Computed values

We ran DFT (PBEsol) on Ru randomly substituted for Ta in Ta (elemental tantalum) (No. 229) (3.0 per 100 lattice sites) and found that its density of states at the Fermi level is 1.1 states/(eV atom).
When Ta<sub>54</sub>N<sub>36</sub>O<sub>10</sub> as a non-crystalline solid (melt-quenched) is calculated with DFT (PBEsol) (remark: a learned potential made the glass), the density of states at the Fermi level is 0.38 states/(eV atom).
When amorphous Ru45Si30O25 (melt-quenched) is calculated with LDA on PBEsol geometries (remark: its elements have begun to separate, so it may depend on the cell's size; a learned potential made the glass), the density of states at the Fermi level is 0.56 states/(eV atom).
We ran r2SCAN on PBEsol geometries on Ni randomly substituted for Si in Ni<sub>3</sub>Si (trinickel silicide) (No. 221) (5.8 per 100 lattice sites, or 23% of the Si sites, begun with parallel moments) (remark: this functional tends to overestimate metals' moments) and found that its density of states at the Fermi level is 0.84 states/(eV atom).